Q: What does r2SCAN give for Ti5Zn6In in No. 71?
A: The mean Bader basin volume V_Bader of Ti is 12.3 Å^3, the mean Bader basin volume V_Bader of Zn is 18.0 Å^3 and the mean Bader basin volume V_Bader of In is 20.3 Å^3.

Q: What does r2SCAN give for K2LuIO6 in No. 225?
A: The average Bader charge of K is 0.84 e, the average Bader charge of Lu is 2.26 e, the average Bader charge of I is 3.73 e and the average Bader charge of O is -1.28 e.

Q: What does r²SCAN+rVV10 give for Cs3BS3 in No. 14?
A: The average electron effective mass is 2.00 m0.

Q: What does r2SCAN give for Ba3Sr12Ca in P4/mmm?
A: The cell volume per atom is 58.3 Å^3/atom.